## a-InGaZnO4 (cooling rate 3 K/ps), O atom (neighbours Ga at 1.86 Å (which has 3 O), Zn at 1.95 Å (4 O), Zn at 2.09 Å (5 O), In at 2.27 Å (6 O); 3.51 Å from the defect) at an O vacancy holding one H (charge 0; as H on metal; the missing O was bonded to 1 In, 1 Ga and 1 Zn; nearest metals Ga at 2.0 Å, In at 2.0 Å, Zn at 2.1 Å, Zn at 2.8 Å and Ga at 3.0 Å)
LAK on r2SCAN geometries results
remark: not checked against measurements; a learned potential made the glass; it may ionize in a larger cell; this form is never the stable one in HSE06
¹⁷O isotropic hfcc: -44.8 MHz
¹⁷O hyperfine principal value (smallest in magnitude): -37.3 MHz
intermediate-magnitude principal value of the ¹⁷O hyperfine tensor: -37.4 MHz
largest-magnitude principal value of the ¹⁷O hyperfine tensor: -59.7 MHz